First-principles data

## Ga2O3 in the amorphous phase, O atom (bonded to 3 Ga; 2.93 Å from the defect) at an O vacancy (charge 0; the missing O was bonded to 3 Ga; nearest metals Ga at 1.4 Å, Ga at 1.6 Å, Ga at 2.3 Å, Ga at 3.1 Å and Ga at 3.6 Å)
DFT-r2SCAN results
remark: not checked against measurements; a learned potential made the glass; with the core hole its sign may differ
O 1s XPS binding energy shift (initial-state approximation) referenced to the mean of all O sites in the defect-free film: -0.09 eV
O 1s binding energy shift in the initial-state approximation, relative to the same atom without the defect: 0.15 eV

## amorphous In-Ga-Zn-O (In:Ga:Zn = 1:4:1), O atom (bonded to 4 Ga; 3.45 Å from the defect) at interstitial H (charge -1; as a hydroxyl; nearest metals Ga at 2.4 Å, Ga at 2.6 Å, Zn at 2.7 Å, Ga at 2.8 Å and In at 3.0 Å)
DFT-r2SCAN results
remark: not checked against measurements; a learned potential made the glass; it may ionize in a larger cell; metals trap two of the electrons, and in HSE06 such forms are almost never as stable as charge +1; without the cell's charged background, about 0.2 eV higher per unit of positive charge; with the core hole its sign may differ
O 1s XPS binding energy shift (initial-state approximation) referenced to the mean of all O sites in the defect-free film: -0.07 eV
O 1s binding energy shift in the initial-state approximation, relative to the same atom without the defect: 0.13 eV

## amorphous In-Zn oxide (In:Zn = 1:1), O atom (bonded to 2 In and 2 Zn; 3.65 Å from the defect) at interstitial H (charge +1; as a hydroxyl; nearest metals Zn at 2.5 Å, Zn at 2.5 Å, In at 2.6 Å, Zn at 2.9 Å and Zn at 2.9 Å)
DFT-r2SCAN results
remark: not checked against measurements; a learned potential made the glass; without the cell's charged background, about 0.2 eV higher per unit of positive charge; with the core hole its sign may differ
O 1s XPS binding energy shift (initial-state approximation) referenced to the mean of all O sites in the defect-free film: -0.02 eV
O 1s binding energy shift in the initial-state approximation, relative to the same atom without the defect: 0.07 eV

## amorphous InGaO_x (In/Ga = 2/1), O atom (bonded to 3 In and 1 Ga; to 3 In and 2 Ga without the defect; 2.93 Å from the defect) at an O vacancy (charge +2; the missing O was bonded to 3 Ga; nearest metals Ga at 2.2 Å, Ga at 2.5 Å, Ga at 2.6 Å, Ga at 2.8 Å and Ga at 3.1 Å)
DFT-r2SCAN results
remark: not checked against measurements; a learned potential made the glass; the structure isn't a minimum in HSE06; without the cell's charged background, about 0.2 eV higher per unit of positive charge; with the core hole its sign may differ
O 1s XPS binding energy shift (initial-state approximation) referenced to the mean of all O sites in the defect-free film: 0.30 eV
O 1s binding energy shift in the initial-state approximation, relative to the same atom without the defect: 0.17 eV

## amorphous In-Ga-Zn-O (In:Ga:Zn = 10:1:1), O atom (bonded to 3 In; 2.71 Å from the defect) at an O vacancy holding one H (charge -1; as H on metal; the missing O was bonded to 3 In; nearest metals In at 1.8 Å, In at 2.2 Å, In at 2.2 Å, In at 2.9 Å and In at 3.6 Å)
DFT-r2SCAN results
remark: not checked against measurements; a learned potential made the glass; it may ionize in a larger cell; metals trap two of the electrons, and in HSE06 such forms are almost never as stable as charge +1; without the cell's charged background, about 0.2 eV higher per unit of positive charge; with the core hole its sign may differ
O 1s XPS binding energy shift (initial-state approximation) referenced to the mean of all O sites in the defect-free film: 0.28 eV
O 1s binding energy shift in the initial-state approximation, relative to the same atom without the defect: -0.24 eV

## amorphous Ga-Zn oxide (Ga:Zn = 2:1), O atom (bonded to 1 Ga and 2 Zn; 3.83 Å from the defect) at an O vacancy (charge +2; the missing O was bonded to 2 Ga and 2 Zn; nearest metals Ga at 2.2 Å, Zn at 2.4 Å, Ga at 2.4 Å, Zn at 2.7 Å and Zn at 2.8 Å)
DFT-r2SCAN results
remark: not checked against measurements; a learned potential made the glass; without the cell's charged background, about 0.2 eV higher per unit of positive charge; with the core hole its sign may differ
O 1s XPS binding energy shift (initial-state approximation) referenced to the mean of all O sites in the defect-free film: -0.07 eV
O 1s binding energy shift in the initial-state approximation, relative to the same atom without the defect: 0.27 eV

## amorphous In-Ga-Zn-O (In:Ga:Zn = 4:1:1), O atom (bonded to 3 In; to 4 In without the defect; 3.34 Å from the defect) at two interstitial H from a split H2 (charge 0; as one H on metal and a hydroxyl; the metals nearest to either H are In at 1.8 Å, In at 2.6 Å, In at 2.6 Å, In at 2.6 Å and In at 2.7 Å)
DFT-r2SCAN results
remark: not checked against measurements; a learned potential made the glass; with the core hole its sign may differ
O 1s XPS binding energy shift (initial-state approximation) referenced to the mean of all O sites in the defect-free film: -0.29 eV
O 1s binding energy shift in the initial-state approximation, relative to the same atom without the defect: -0.29 eV

## amorphous In-Ga-Zn oxide (In:Ga:Zn = 2:3:1), O atom (bonded to 2 Ga and 1 Zn; 1.84 Å from the defect) at interstitial H (charge -1; as a hydroxyl; nearest metals Zn at 2.3 Å, Ga at 2.5 Å, In at 2.7 Å, In at 3.0 Å and Ga at 3.1 Å)
DFT-r2SCAN results
remark: not checked against measurements; a learned potential made the glass; it may ionize in a larger cell; metals trap two of the electrons, and in HSE06 such forms are almost never as stable as charge +1; includes a lasting rearrangement of the glass; without the cell's charged background, about 0.2 eV higher per unit of positive charge; with the core hole its sign may differ
O 1s XPS binding energy shift (initial-state approximation) referenced to the mean of all O sites in the defect-free film: 0.16 eV
O 1s binding energy shift in the initial-state approximation, relative to the same atom without the defect: -0.02 eV